First-principles data

LaAu5In (I-4m2, No. 119)
functional: r²SCAN
energy of formation: -0.57 eV/atom

Sn4PSe3 (I4/mmm, No. 139)
functional: r²SCAN+rVV10
energy of formation: -0.30 eV/atom

NbSbO4 (Cm)
functional: r²SCAN
energy of formation: -2.24 eV/atom

C9H11BO4 (P-1, No. 2)
functional: r²SCAN+rVV10
energy of formation: -0.43 eV/atom

HfNi5As (P4/mmm, No. 123)
functional: r²SCAN
energy of formation: -0.35 eV/atom

ScPdPtAl (F-43m)
functional: r²SCAN
energy of formation: -1.11 eV/atom

Ni13Pd2 (P-1, No. 2)
functional: r²SCAN
energy of formation: 0.10 eV/atom

KMo2S4 (P2, No. 3)
functional: r²SCAN
energy of formation: -1.07 eV/atom

Ba6Al5N (R-3c, No. 167)
functional: r²SCAN
energy of formation: -0.40 eV/atom

Sm3OSF5 (Pm)
functional: r²SCAN
energy of formation: -4.07 eV/atom

ScMg14Zn (P4/mmm, No. 123)
functional: r²SCAN
energy of formation: 0.01 eV/atom

Sr3Al (Pnma, No. 62)
functional: r²SCAN
energy of formation: -0.09 eV/atom

In6GaSn5 (Immm)
functional: r²SCAN
energy of formation: 0.09 eV/atom

Rb2Ag2PaTe4 (C2/m, No. 12)
functional: r²SCAN+rVV10
energy of formation: -0.93 eV/atom

ZrAgSn (P63mc, No. 186)
functional: r²SCAN
energy of formation: -0.30 eV/atom

Na2TiO2S (C2/c, No. 15)
functional: r²SCAN
energy of formation: -2.29 eV/atom